Simulation summary

ordered Ga$_{0.75}$Al$_{0.25}$P in P$\bar{4}$3m, bromine substitutional on phosphorus, chemically ordered alloy
functional: DFT-r2SCAN
Bader charge on Br for defect charge state q = +2: -0.66 e
Bader charge on Br for defect charge state q = +1: -0.71 e
Bader charge on Br for defect charge state q = 0: -0.74 e